Q: What does HSE06 give for a W-for-Si substitution in sinoite (Si2ON2) (using elemental reference phases for the atomic chemical potentials) (remark: a hybrid suits this metal reservoir poorly; not checked against measurements)?
A: The formation energy with Fermi level at valence band top (charge -2) is 15.19 eV and the formation energy with Fermi level at valence band top (charge -3) is 20.71 eV.

Q: What does transition-state theory on rev-vdW-DF2//r2SCAN+rVV10 give for (dimethylamino)trimethylsilane adsorbed on 4H-SiC(0001) slab with every top-layer silicon atom terminated by one OH group (0.98 nm² periodic slab model) (remark: not checked against measurements; on the hexagonally stacked one of this polytype's two terraces)?
A: The log10 of the rate constant of molecular desorption in s⁻¹ (150 °C) is 12.5.